DFT results

crystal  symmetry  method  valence-band separation E_v1 − E_v2 [eV]
Zn₂SrNa₂S₄  C2/m, no. 12  r2SCAN  0.13
K2Ba3Br8  Cmmm  r2SCAN+rVV10  0.03
Ga₂Fr₂As₂O  C2/m, no. 12  r2SCAN+rVV10  0.00
CaRb₂BrCl₃  Immm, no. 71  r2SCAN+rVV10  0.04
K₈Sb₂Po  Immm, no. 71  r2SCAN+rVV10  0.00
AgYFr₂I₆  Fm3̄m, no. 225  r2SCAN+rVV10  0.00
Pb₃O₄BF  Pbcm, no. 57  r2SCAN+rVV10  0.00
HoLa₂K₃Te₆  C2/m, no. 12  r2SCAN+rVV10  0.00